Simulation summary

Task: estimate the SG4 result for the (110) surface of Hf4RuZn3 (space group P4/mmm) (11.5 Å film).
Answer: density of states within about 0.2 eV of the Fermi level 0.720 states/eV per atom

Task: estimate the GGA-PBEsol result for rhombohedral Sc1 Se2 Y1(11-20) (space group #160) (d$_{slab}$ = 7.6 Å).
Answer: density of states within about 0.2 eV of the Fermi level 0.627 states/eV per atom

Task: estimate the r2SCAN+D4 result for tetragonal Ag1 Cl5 K4(100) (space group #79) (d$_{slab}$ = 14.3 Å).
Answer: electron affinity 1.9 eV

Q: What does r2SCAN+SOC give for the (10-10) surface of PtAg5 (space group P-62m) (17.0 Å film) (remark: doubtful: it includes the strain energy of another functional's geometry)?
A: The surface energy is 1.1 J/m².